Computed values

We ran DFT-PBEsol on wurtzite silicon carbide(11-20) (film thickness: 9.2 Å, termination: H) and found that its slab thickness between the outermost non-H nuclei is 7.661 Å and its smallest separation between two non-hydrogen atoms is 1.871 Å. We ran DFT-r2SCAN on zinc-blende Si0.5Ge0.5(110) (film thickness: 15.7 Å, termination: H) and found that its slab thickness between the outermost non-H nuclei is 13.67 Å and its smallest separation between two non-hydrogen atoms is 2.383 Å.